PBEsol ΔSCF on r2SCAN+rVV10 geometries predicts that an F atom (in C4F4; bonded to C; F-C 1.37 Å; one of 2 alike) of reacted hexafluorobutadiene (split into 2 × F (on Al) and C4F4 (on Al and Ni)) on clean NiAl(110) (θ = 1.08 nm⁻²) (remark: not checked against measurements; other products may be lower) has a core-level F 1s binding-energy shift (relative to F bonded to C in gaseous C4F6, a weighted mean over 6 such atoms, after adding the adsorbate-free surface's work function) of -3.72 eV.
PBEsol ΔSCF on r2SCAN geometries predicts that La on Hf's site next to interstitial F in monoclinic HfO2 [P21/c] (charge -2, atom: F with 3 Hf at 2.21 to 2.83 Å, 7 O at 2.35 to 2.72 Å and 1 La at 2.47 Å, part of the defect) (remark: such values missed their lab check, which had only other elements) has a F 1s XPS chemical shift vs. F on the O site (q = +1) of -2.00 eV.